Simulation summary

tetragonal HgSnAs2 (space group I-42d, No. 122) was studied in HSE06 with spin-orbit coupling, where its HSE06 separation of the Weyl nodes closest to the Fermi level equals 0.00 Å⁻¹ and its log₁₀ of the HSE06 free-electron density n (cm⁻³) at room temperature equals 18.1.